{"compound": "Hg2Cd2STe3", "space_group": "P3m1, no. 156", "method": "DFT-LDA", "isotropic shear modulus μ (Hill approximation) [GPa]": 13.75, "VRH Young's modulus [GPa]": 37.67, "elastic tensor component C11 [GPa]": 66.50, "elastic tensor component C12 [GPa]": 41.15, "elastic tensor component C13 [GPa]": 33.90, "elastic tensor component C33 [GPa]": 81.83}
{"compound": "Mg2PI", "space_group": "R3m, no. 160", "method": "DFT (PBEsol)", "lowest optical-branch frequency at the BZ center (negative for an imaginary mode) [cm⁻¹]": 40.86, "mean high-frequency relative permittivity": 7.505, "n_∞ (orientational average)": 2.740}